DFT results

the reaction AlH(MeCp)* → Al(MeCp)* + H* on Al/Sc-terminated Al3Sc(111) | r²SCAN+rVV10//rev-vdW-DF2 (remark: this method puts whole depositions too far uphill) | energy of reaction with all species adsorbed separately: -0.24 eV
low-density amorphous structure of InGaZnO₄ at 5.24 grams per cubic centimetre, Ga atom (bonded to 4 O; 3.94 Å from the defect) at interstitial H (charge -1; as a hydroxyl; nearest metals Zn at 2.4 Å, Zn at 2.4 Å, Ga at 2.7 Å, In at 3.0 Å and Zn at 3.4 Å) | LAK on r²SCAN geometries (remark: such values missed their lab check; a learned potential made the glass; metals trap two of the electrons, and in HSE06 such forms are almost never as stable as charge +1; includes a lasting rearrangement of the glass; the sign means little, as η is near 1) | ⁷¹Ga C_Q: -19.5 MHz
gallium-doped Hf₀.₅Zr₀.₅O₂ in the polar Pca2_1 phase, Ga on 6.25% of cation sites with compensating V_O on 1.56% of O sites, (111)-oriented film, ε = 0% (biaxial), one Hf₁₅Zr₁₅Ga₂O₆₃ special quasirandom structure, monodomain, x1 along the long cell axis, x3 along P referenced to fluorite | PBEsol (remark: not checked against measurements) | elastic constant C44: 70 GPa | elastic constant C55: 65 GPa | elastic constant C66: 103 GPa
O atom loss from gaseous RuO₂I₂ to form RuOI₂ | PBE0-D3(BJ)//ωB97X-D3(BJ) (remark: not checked against measurements; a ground state's spin is unsure) | energy required to break the bond at T = 0 K: 3.97 eV
aniline adsorbed on bare α-quartz SiO2(0001), closed by siloxane bridges, coverage 0.70 per nm², intact | r²SCAN+rVV10 | adsorbate net charge from Bader analysis: 0.04 e | adsorption-induced vacuum level shift: -0.27 eV
one Zn atom on free-standing graphene with a divacancy whose 4 rim atoms each carry one H, where it lands, in a periodic sheet of 74 atoms | r²SCAN+rVV10 | E_vac − E_F on the atom's side: 4.32 eV
copper in Fm-3m, #225, [221] tensile deformation with full transverse and shear relaxation | r2SCAN | true tensile stress at 1% strain: 1.80 GPa | true tensile stress at 2.5% strain: 4.08 GPa | true tensile stress at 5% strain: 6.46 GPa | true tensile stress at 6.2% strain: 6.83 GPa | true tensile stress at 7.5% strain: 6.63 GPa | true tensile stress at 10% strain: 3.91 GPa
an isolated pair of neutral Rb atoms, lowest electronic state found, head-on collision, by centre-of-mass energy | scalar-relativistic CCSD(T) (remark: not checked against measurements) | r_min(E = 1000 eV): 0.630 Å | r_min(E = 3000 eV): 0.4473 Å
Se(CF₃) → Se + CF₃ (gas phase) | B2GP-PLYP-D3(BJ)//ωB97X-D3(BJ) (remark: not checked against measurements) | energy required to break the bond at T = 0 K: 2.52 eV
Ru(CH2CHCHCH2) adsorbed on Ru(0001) precovered with 11.8 O per nm², 1.02 nm² cell | r²SCAN+rVV10//rev-vdW-DF2 (remark: the same calculation in rev-vdW-DF2 missed its lab check on clean surfaces) | E_f [reference phases: Ru(s), CH₄(g), H₂(g)]: 4.87 eV | adsorption energy relative to that on the clean surface (positive = destabilized): 0.87 eV
tetragonal strontium titanate in I4/mcm, #140, Mg-for-Ti substitution, charge -1, spin 1/2, about C1 symmetry, nucleus: Sr with 12 O at 2.61 to 2.92 Å, 2.61 Å from the atom with the most spin | r²SCAN on HSE06 geometries (remark: this charge is never the stable one; some of the distortion may be the host's own) | ⁸⁷Sr QCC (eQV_zz/h): 14.6 MHz | N↑ − N↓ in the atom's Voronoi cell: -0.003 electrons
4H-SiC in P63mc, Er on C's site, on the 2a site with 4 Si neighbours at a mean 1.89 Å | r2SCAN | QTAIM charge of the Er atom with the defect in the +5 charge state: 1.71 e | QTAIM charge of the Er atom with the defect in the +4 charge state: 1.60 e | QTAIM charge of the Er atom with the defect in the +3 charge state: 1.25 e | QTAIM charge of the Er atom with the defect in the +2 charge state: 1.17 e | QTAIM charge of the Er atom with the defect in the +1 charge state: 1.11 e | QTAIM charge of the Er atom with the defect in the -1 charge state: 1.31 e